Formula & Space group & Method & Result \\
\hline
monoclinic SnSiSe3 & C2/m, #12 & r2SCAN+rVV10 & mass density 4.81 g/cm³; E_hull (compound itself excluded from the hull) 64 meV atom⁻¹; cohesive energy 3.71 eV atom⁻¹ \\
Li2HgSnTe4 & I-42m & r²SCAN & mass density 5.31 g/cm³; E_hull (compound itself excluded from the hull) -8 meV atom⁻¹; cohesive energy 2.57 eV atom⁻¹ \\
perovskite BiRhO3 & - & r2SCAN+rVV10 & mass density 9.92 g/cm³; E_hull (compound itself excluded from the hull) 26 meV atom⁻¹; cohesive energy 4.52 eV atom⁻¹ \\
monoclinic lithium lutetium telluride LiLu2Te3 & C2/m, #12 & r2SCAN+rVV10 & mass density 7.59 g/cm³; E_hull (compound itself excluded from the hull) 9 meV atom⁻¹; cohesive energy 4.44 eV atom⁻¹; D(E_F) 0.36 per eV per atom \\